## am-InGaZnO4, Zn atom (bonded to 4 O; 3.80 Å from the defect) at an O vacancy holding one H (charge -1; as H on metal; the missing O was bonded to 1 Ga and 2 Zn; nearest metals Ga at 1.7 Å, Zn at 1.9 Å, Zn at 2.1 Å, Ga at 3.2 Å and Ga at 3.6 Å)
LAK on r²SCAN geometries results
remark: such values missed their lab check; a learned potential made the glass; it may ionize in a larger cell; metals trap two of the electrons, and in HSE06 such forms are almost never as stable as charge +1
⁶⁷Zn quadrupolar coupling constant C_Q: -16.2 MHz

## amorphous oxide of In and Zn in the atomic ratio 1:3, Zn atom (neighbours O at 1.96, 1.96 and 2.08 Å; H at 1.67 Å; nearest metal Zn at 2.76 Å; 1.67 Å from the defect) at an O vacancy holding two H (charge +2; as one H on metal and a hydroxyl; the missing O was bonded to 1 In and 3 Zn; nearest metals Zn at 2.0 Å, Zn at 2.3 Å, Zn at 2.4 Å, In at 2.4 Å and Zn at 3.2 Å)
HSE06 on r²SCAN geometries results
remark: such values missed their lab check; a learned potential made the glass
⁶⁷Zn quadrupolar coupling constant C_Q: 17.4 MHz
asymmetry η_Q of the quadrupole coupling tensor: 0.09